With r²SCAN+D4, we obtain for Cd5Hg2Te7 in R3m (remark: doubtful: it includes the strain energy of another functional's geometry) an E$_{form}$ of -0.43 eV per atom.
With PBEsol, we obtain for As$_{2}$Cs$_{3}$In$_{3}$ in R-3m an E$_{form}$ of -0.14 eV per atom.
Calculations on MoCo4Pt in F-43m with LDA (remark: doubtful: it includes the strain energy of another functional's geometry) yield an E$_{form}$ of -0.07 eV per atom.
Calculations on Co$_{3}$Ni$_{2}$Pt in I4$_{1}$/amd with r2SCAN (remark: doubtful: it includes the strain energy of another functional's geometry) yield an E$_{form}$ of -0.06 eV per atom.
With HSE06, we obtain for Fe$_{6}$Ir$_{2}$PdPt in P4mm (remark: not the ground state; doubtful: it relaxed to a cell whose proportions differ from the given one's by over 8%) an E$_{form}$ of -0.32 eV per atom.
With MS-B86bl, we obtain for Al$_{4}$Co$_{2}$IrPt in R-3m (remark: doubtful: it includes the strain energy of another functional's geometry) an E$_{form}$ of -0.87 eV per atom.
With MS1, we obtain for Fe$_{2}$NiPb in P4/mmm an E$_{form}$ of 0.24 eV per atom.
With HSE06, we obtain for CaCu$_{2}$Si$_{2}$ in I4/mmm (remark: doubtful: it includes the strain energy of another functional's geometry) an E$_{form}$ of -0.37 eV per atom.
With LDA, we obtain for Cu$_{2}$GaMnSe$_{4}$ in I-42m (remark: doubtful: it includes the strain energy of another functional's geometry) an E$_{form}$ of -0.21 eV per atom.
Calculations on IrMnSnTi in F-43m with SCAN yield an E$_{form}$ of -0.49 eV per atom.
Calculations on ordered AlP$_{0.5}$Sb$_{0.5}$ in P1 with WC (remark: doubtful: it includes the strain energy of another functional's geometry) yield an E$_{form}$ of -0.32 eV per atom.
With PET-OMAD-S (machine-learned potential), we obtain for GaLiSTe in P3m1 (remark: doubtful: it includes the strain energy of another functional's geometry) an E$_{form}$ of -0.39 eV per atom.
Calculations on TaTi2Si3C6 in P3m1 with r2SCAN yield an E$_{form}$ of -0.15 eV per atom.
With PBEsol, we obtain for MgO$_{6}$Sc$_{2}$Sn in R3 an E$_{form}$ of -2.90 eV per atom.
With r2SCAN, we obtain for Ge$_{2}$O$_{4}$Sn in Pmc2$_{1}$ an E$_{form}$ of -1.55 eV per atom.
With RPA@r²SCAN, we obtain for CoTa in P2$_{1}$/m an E$_{form}$ of -0.16 eV per atom.
Calculations on HgZnTe2 in P63mc with PBEsol yield an E$_{form}$ of -0.25 eV per atom.
Calculations on F$_{4}$LiNa$_{2}$ in Fd-3m with LDA yield an E$_{form}$ of -2.54 eV per atom.
Calculations on GaMn$_{2}$Mo in Fm-3m with PBEsol yield an E$_{form}$ of -0.10 eV per atom.
Calculations on CdCu$_{7}$ in Fm-3m with r²SCAN-L yield an E$_{form}$ of 0.07 eV per atom.
Calculations on trizinc diantimonide in C2/m with r2SCAN yield an E$_{form}$ of -0.05 eV per atom. Experiment gives Zn3Sb2 (phase not stated) a formation enthalpy of -30.5 kJ/mol (298 K).
With vdW-DF-cx, we obtain for AlRu$_{5}$Ti$_{4}$ in P4/mmm (remark: doubtful: it includes the strain energy of another functional's geometry) an E$_{form}$ of -0.79 eV per atom.
Calculations on InScSe$_{3}$ in P2/m with r2SCAN yield an E$_{form}$ of -1.04 eV per atom.
Calculations on Ba3SrGe2O8 in Amm2 with MACE-MPA-0 (machine-learned potential) yield an E$_{form}$ of -2.46 eV per atom.